Simulation summary

We ran LDA on r2SCAN+rVV10 geometries on a free-standing (011) film of 8 cation layers cut from polar orthorhombic (Pca21) HfO2 (polar axis c, with 3 × (O replaced by 2 F) on each face per 37 Å² cell) (remark: not checked against measurements; includes the effect of the field from its faces' net charge) and found that its total energy referenced to the monoclinic (P21/c) bulk crystal and isolated HF and H2O at T = 0 K is -178.1 meV per cation.